Simulation summary

## free-standing (110) slab of tetragonal (P42/nmc) Hf$_{0.5}$Zr$_{0.5}$O$_2$ with 6 cation layers, -3% equibiaxial strain, adsorbate-free, plane-by-plane Hf/Zr alternation, hkl relative to a 3.6 × 3.6 × 5.2 Å cell
HSE06 on r2SCAN+rVV10 geometries results
remark: this method missed its lab check; it may have no barrier to the lower form; only metastable; the k-mesh can miss a band edge
ionisation energy (from the bulk band edge, mean of both faces): 9.04 eV

## a free-standing (-111) film of 5 cation layers cut from monoclinic (P21/c) HfO2, 1×2 cell, bare
r2SCAN+rVV10 results
remark: the same calculation in HSE06 missed its lab check; the k-mesh can miss a band edge
ionisation energy (from the bulk band edge, mean of both faces): 7.28 eV

## Pca2_1 ZrO$_2$ (100) slab in vacuum (12 cation layers), polar axis [001], no adsorbates
r2SCAN+rVV10 results
remark: not checked against measurements; the k-mesh can miss a band edge
ionisation energy (mean of both faces): 7.58 eV
electron affinity (mean of both faces): 3.57 eV
calculated band gap (counting any surface states): 4.0 eV